Simulation summary

- 2H-NbSe2 (space group P63/mmc), N substituting for Se, 1 in 16: rVV10 (remark: doubtful: the cells may differ in a second way, such as a distortion that only some of them made, so their differences needn't come from the stated change) density of states within about 0.4 eV of the Fermi level 0.708 states/eV per atom
- HfV3Al2C2 (space group P3m1, trigonal): AM05 density of states within about 0.4 eV of the Fermi level 0.532 states/eV per atom
- Ru7IrSi8 (space group Fmmm, orthorhombic): HISS (remark: doubtful) density of states within about 0.4 eV of the Fermi level 0.119 states/eV per atom
- V3CoNi2Si3 (space group P3m1, trigonal): PBEsol density of states within about 0.4 eV of the Fermi level 0.861 states/eV per atom